Ir6 Mg1 Si4 (#187) by r2SCAN → bulk modulus 255 GPa